- a-HfO₂ (6.7 OH/nm²), reaction [C5H7O2]* + Hf(NEtMe)4 → NEtMe* + [C5H7O2]Hf(NEtMe)3* (Hf(NEtMe)4 = tetrakis(ethylmethylamido)hafnium) at a full inhibitor layer of acetylacetone (enol) (bound by Hacac + OH* → C5H7O2* + H2O; 3.3 per nm²), 1.19 nm² supercell, gas pressure 10 Pa: transition-state theory on rev-vdW-DF2//r²SCAN+rVV10 (remark: not checked against measurements; a higher saddle may lie on the way; an unconfirmed saddle; crowded by its periodic images; one patch of a glass that a learned potential made; with estimated vibrations) log10 of the rate constant of the reaction from the adsorbed state in s⁻¹ (250 °C) -15.4
- amorphous Si₃N₄ with 4.3 NH₂ and 4.3 NH per 100 Å² of surface, reaction [C5H9O2]* + Ru(EtCp)2 → EtCp* + [C5H9O2]Ru(EtCp) (Ru(EtCp)2 = bis(ethylcyclopentadienyl)ruthenium) at a full inhibitor layer of pivalic acid (bound by tBuCOOH + NH2* → C5H9O2* + NH3; 3.4 per nm²), less one molecule per cell,, 1.16 nm² supercell, gas pressure 10 Pa: transition-state theory on rev-vdW-DF2//r²SCAN+rVV10 (remark: not checked against measurements; from a constrained structure, not a true saddle; its edge-sharing tetrahedra may be unusually reactive; one patch of a glass that a learned potential made; the slab has a lower form; with estimated vibrations) log10 of the rate constant of the reaction from the adsorbed state in s⁻¹ (250 °C) -47.1
- a-SiO₂ (4.1 OH/nm²), reaction O-[C4H12NSi]* + Ru(dmpd)2 → O-Ru(dmpd)* + [C4H12NSi]dmpd (Ru(dmpd)2 = bis(2,4-dimethylpentadienyl)ruthenium) at a full inhibitor layer of bis(dimethylamino)dimethylsilane (bound by SiMe2(NMe2)2 + H* → SiC4H12N* + C2H7N; 2.1 per nm²), 1.45 nm² supercell, gas pressure 10 Pa: transition-state theory on ωB97M-V//r²SCAN+rVV10 (remark: not checked against measurements; a higher saddle may lie on the way; a spectator ligand has slipped on or left its metal; one patch of a glass that a learned potential made; the slab has a lower form; with estimated vibrations) log10 of the rate constant of the reaction from the adsorbed state in s⁻¹ (250 °C) -31.8
- a-Al₂O₃ (7.2 OH/nm²), reaction O-[C3H9Si]* + Mo(NtBu)2(NMe2)2 → O-Mo(NtBu)2(NMe2)* + [C3H9Si]NMe2 (Mo(NtBu)2(NMe2)2 = bis(tert-butylimido)bis(dimethylamido)molybdenum) at a full inhibitor layer of (dimethylamino)trimethylsilane (bound by SiMe3(NMe2) + H* → SiC3H9* + C2H7N; 2.7 per nm²), less one molecule per cell,, 1.11 nm² supercell, gas pressure 10 Pa: transition-state theory on optB88-vdW//r²SCAN+rVV10 (remark: not checked against measurements; crowded by its periodic images; one patch of a glass that a learned potential made; the slab has a lower form; with estimated vibrations) log10 of the rate constant of the reaction from the adsorbed state in s⁻¹ (250 °C) -6.8
- bare W(110), reaction [C3H7O]* + HfCl4 → Cl* + [C3H7O]HfCl3 at a full inhibitor layer of isopropanol (bound by iPrOH → C3H7O* + ½ H2; 4.0 per nm²), 1.48 nm² cell, gas at 10 Pa: transition-state theory on optB88-vdW//r²SCAN+rVV10 (remark: not checked against measurements; a higher saddle may lie on the way; an unconfirmed saddle; with estimated vibrations) log10 of the rate constant of the reaction from the adsorbed state in s⁻¹ (250 °C) -0.4
- native oxide of molybdenum, modeled as amorphous MoO₃ with 4.1 OH per nm², reaction O-H* + HfCpCl3 → O-HfCl3* + CpH (HfCpCl3 = trichloro(cyclopentadienyl)hafnium), 1.46 nm² supercell, gas pressure 10 Pa: transition-state theory on rev-vdW-DF2//r²SCAN+rVV10 (remark: this method missed its lab check on sticking probabilities; one patch of a glass that a learned potential made; with estimated vibrations) log10 of the rate constant of the reaction from the adsorbed state in s⁻¹ (250 °C) -0.4
- bare copper(111), reaction triazole → C2H2N3* + H* (by C-H scission; triazole = 1,2,4-triazole), 0.88 nm² supercell, gas pressure 10 Pa: transition-state theory on optB88-vdW//r²SCAN+rVV10 (remark: r2SCAN+rVV10 missed its lab check on sticking probabilities; with estimated vibrations) log10 of the rate constant of the reaction from the adsorbed state in s⁻¹ (250 °C) 1.5
- amorphous TiO2 with 4.1 OH per nm², carrying the product of O-H* + MoO2Cl2 → O-MoO2Cl* + HCl, reaction MoO2Cl* + H2 → MoHOCl(OH)*, 1.46 nm² cell, gas at 10 Pa: transition-state theory on HSE06-D3(BJ)//r²SCAN+rVV10 (remark: not checked against measurements; one patch of a glass that a learned potential made; the precursor's own reaction is doubtful; with estimated vibrations) log10 of the rate constant of the reaction from the adsorbed state in s⁻¹ (250 °C) -6.4
- clean (100) surface of TiN, reaction AlMe2(OiPr) → C5H12AlO* + H* (by C-H scission, with the H going to the surface's N; AlMe2(OiPr) = isopropoxodimethylaluminium), 1.16 nm² supercell, gas pressure 10 Pa: transition-state theory on optB88-vdW//r²SCAN+rVV10 (remark: r2SCAN+rVV10 missed its lab check on sticking probabilities) log10 of the rate constant of the reaction from the adsorbed state in s⁻¹ (250 °C) -0.9